crystal; symmetry; method; calculated smallest direct gap [eV]
K₂InBiI₆ (potassium indium bismuth iodide); R3; mBEEF; 1.050